| formula | symmetry | method | result |
|---|---|---|---|
| PtMg | P63/mmc | r2SCAN | average volume per atom 18.8 Å³ per atom |
| (001) Rh6Pd30Te23 surface | P1 | r2SCAN | r2SCAN E_ads(H2S, molecular) -0.55 eV |